First-principles data

Task: estimate the r2SCAN+rVV10 result for HfO2 in the tetragonal P42/nmc phase with 6.25% aluminum and 6.25% tantalum substitution on the cation sublattice (in-plane lattice fixed to the polar phase's (001) plane at -2% biaxial strain, most stable orientation of this phase, one Hf28Al2Ta2O64 special quasirandom structure) (remark: not checked against measurements; the tetragonal cell is distorted, and is tetragonal only on average).
Answer: theoretical VBM–CBM gap (counting any defect levels) 4.31 eV

Task: estimate the HSE06 on r2SCAN+rVV10 geometries result for Hf0.5Zr0.5O2 in the tetragonal P42/nmc structure with V replacing 6.25% of the cations and N replacing 3.12% of the anions (fully relaxed Hf15Zr15V2O62N2 supercell, one special quasi-random structure) (remark: not checked against measurements).
Answer: theoretical VBM–CBM gap (counting any defect levels) 4.10 eV

Task: estimate the r2SCAN result for a single CuInP2S6-type layer of CuInP2S6 (biaxial strain ε = -4%, optimized from a polar starting geometry, P↑) (remark: not checked against measurements).
Answer: theoretical VBM–CBM gap 2.28 eV

Task: estimate the HSE06 on r2SCAN+rVV10 geometries result for Hf0.5Zr0.5O2 in the antipolar Pbca structure, dual-substituted on the cation sublattice with 9.38% Al and 9.38% P (fully relaxed Hf13Zr13Al3P3O64 supercell, one special quasi-random structure) (remark: not checked against measurements).
Answer: theoretical VBM–CBM gap (counting any defect levels) 5.02 eV

Q: What does HSE06 on r2SCAN+rVV10 geometries give for Sn-doped anatase TiO2 (1 Sn replacing Ti per 8 f.u.) (P-42m film in (001) orientation, strained 0% along both in-plane directions) (remark: not checked against measurements)?
A: The theoretical VBM–CBM gap is 3.74 eV.

Q: What does r2SCAN+rVV10 give for (Al, Y)-codoped ZrO2 in the antipolar Pbca structure (6.25% and 6.25% cation substitution, respectively, with compensating vacancies at 3.12% of O sites) (fully relaxed Zr28Al2Y2O62 supercell, one special quasi-random structure) (remark: not checked against measurements)?
A: The theoretical VBM–CBM gap (counting any defect levels) is 4.20 eV.

Q: What does HSE06 give for w-Al0.75Sc0.25N:(Hf,C) with Hf substituting 4.17% of cations and C substituting 4.17% of anions (fully relaxed Al34Sc12Hf2C2N46 supercell, one special quasi-random structure) (remark: this method missed its lab check)?
A: The theoretical VBM–CBM gap (counting any defect levels) is 3.89 eV.

Q: What does HSE06 on r2SCAN+rVV10 geometries give for polar orthorhombic (Pca21) ZrO2 with Mg on 9.38% of the cation sites and compensating vacancies on 4.69% of the O sites (fully relaxed Zr29Mg3O61 supercell, one special quasi-random structure) (remark: not checked against measurements; a more distorted form of the stress-free polar phase is lower)?
A: The theoretical VBM–CBM gap (counting any defect levels) is 5.10 eV.

Q: What does HSE06 on r2SCAN+rVV10 geometries give for TiO2:Al,Ta (rutile, 1 Al_Ti + 1 Ta_Ti in 8 f.u.) (lowest-energy configuration found, (101) film coherently strained to MoO2, space group P1) (remark: not checked against measurements; for one orientation of the dopants)?
A: The theoretical VBM–CBM gap is 3.74 eV.

Task: estimate the PBEsol result for yttrium and cerium co-doped monoclinic Hf0.5Zr0.5O2 (P21/c) on 12.5% and 6.25% of cation sites respectively, with 3.12% of O sites vacant for charge compensation (fully relaxed Hf13Zr13Y4Ce2O62 supercell, one special quasi-random structure) (remark: not checked against measurements; the monoclinic phase is strongly distorted).
Answer: theoretical VBM–CBM gap (counting any defect levels) 1.96 eV

Task: estimate the HSE06 on r2SCAN+rVV10 geometries result for zinc- and tantalum-codoped wurtzite AlN, with 8.33% and 4.17% of cation sites occupied, respectively (fully relaxed Al42Zn4Ta2N48 supercell, one special quasi-random structure) (remark: this method missed its lab check).
Answer: theoretical VBM–CBM gap (counting any defect levels) 4.09 eV

Task: estimate the HSE06 on r2SCAN+rVV10 geometries result for calcium- and zirconium-codoped wurtzite AlN, with 12.5% and 12.5% of cation sites occupied, respectively (fully relaxed Al36Ca6Zr6N48 supercell, one special quasi-random structure) (remark: this method missed its lab check).
Answer: theoretical VBM–CBM gap (counting any defect levels) 2.60 eV